{"formula": "a 5-atom Pd cluster on bare RuAl(110)", "case": "unreacted with the surface", "xc": "r2SCAN+rVV10", "remark": "this method missed its lab check; the program warned about an electronic state; the slab's magnetism may be an artefact", "energy of the heaped or upright form less the flat-lying form [eV]": 1.69}
{"formula": "a 5-atom Mg cluster on α-cristobalite SiO2(101) with 2.4 OSiMe3 and 2.4 OH per nm²", "case": "unreacted with the surface", "xc": "r2SCAN+rVV10", "remark": "this method missed its lab check; may include a change of the surface itself; an atom lies within the surface; rests on an intact structure that is metastable against reacting with the surface; the flat form isn't level", "energy of the heaped or upright form less the flat-lying form [eV]": -0.92}
{"formula": "a 6-atom Sn cluster on 4H-SiC(0001), with one H on each top Si atom", "case": "unreacted with the surface", "xc": "r2SCAN+rVV10", "remark": "this method missed its lab check", "energy of the heaped or upright form less the flat-lying form [eV]": -1.53}
{"formula": "a 3-atom Mn cluster on bare wurtzite ZnO(10-10)", "case": "unreacted with the surface", "xc": "rev-vdW-DF2", "remark": "the same calculation in r2SCAN+rVV10 missed its lab check; rests on an intact structure that is metastable against reacting with the surface", "energy of the heaped or upright form less the flat-lying form [eV]": 0.10}
{"formula": "Nb_2 cluster on α-Al2O3(0001) hydroxylated with 15.3 bridging OH per nm²", "case": "unreacted with the surface", "xc": "HSE06+D3(BJ)//r2SCAN+rVV10", "remark": "the same calculation in r2SCAN+rVV10 missed its lab check; may include a change of the surface itself; rests on an intact structure that is metastable against reacting with the surface", "energy of the heaped or upright form less the flat-lying form [eV]": 0.39}
{"formula": "a 3-atom Re cluster on bare monoclinic HfO2(-111)", "case": "unreacted with the surface", "xc": "r2SCAN+rVV10", "remark": "this method missed its lab check; rests on an intact structure that is metastable against reacting with the surface; the flat form isn't level", "energy of the heaped or upright form less the flat-lying form [eV]": 0.21}
{"formula": "6-atom bismuth nucleus on the clean GaAs(110) surface", "case": "unreacted with the surface", "xc": "rev-vdW-DF2", "remark": "the same calculation in r2SCAN+rVV10 missed its lab check", "energy of the heaped or upright form less the flat-lying form [eV]": -0.29}
{"formula": "6-atom Re cluster on bare β-Si3N4(0001)", "case": "unreacted with the surface", "xc": "PBEsol", "remark": "the same calculation in r2SCAN+rVV10 missed its lab check; the surface is metastable, as it has a lower form", "energy of the heaped or upright form less the flat-lying form [eV]": -1.24}
{"formula": "4-atom bismuth nucleus on the clean ZrN(100) surface", "case": "unreacted with the surface", "xc": "PBEsol", "remark": "the same calculation in r2SCAN+rVV10 missed its lab check; the program warned about an electronic state", "energy of the heaped or upright form less the flat-lying form [eV]": 0.34}
{"formula": "3-atom iron nucleus on the clean RuO2(110) surface", "case": "unreacted with the surface", "xc": "PBEsol", "remark": "the same calculation in r2SCAN+rVV10 missed its lab check; rests on an intact structure that is metastable against reacting with the surface; the slab's magnetism may be an artefact", "energy of the heaped or upright form less the flat-lying form [eV]": 1.72}
{"formula": "6-atom Mg nanocluster on a bare rutile TiO2(110) support", "case": "unreacted with the surface", "xc": "rev-vdW-DF2", "remark": "the same calculation in r2SCAN+rVV10 missed its lab check; a larger cell may hold a lower, longer shape; rests on an intact structure that is metastable against reacting with the surface; depends on the slab's thickness", "energy of the heaped or upright form less the flat-lying form [eV]": 0.17}
{"formula": "4-atom palladium nucleus on the clean TiC(100) surface", "case": "unreacted with the surface", "xc": "r2SCAN+rVV10", "remark": "this method missed its lab check", "energy of the heaped or upright form less the flat-lying form [eV]": 1.21}